First-principles data

crystal, functional, remark, "dTS(ad–Ru), shortest, lowest-barrier hop [Å]", "height h at the TS of the most favorable hop, above the top atom of the clean surface [Å]", Bader charge in the transition state (TS) of the easiest hop [e], "adatom local spin magnetic moment, magnitude, by Hirshfeld analysis at the saddle of the minimum-barrier hop [Bohr magnetons]"
isolated Pd adatom on Ru(0001), r²SCAN+rVV10, the program warned about an electronic state, 2.52, 2.08, -0.15, 0.00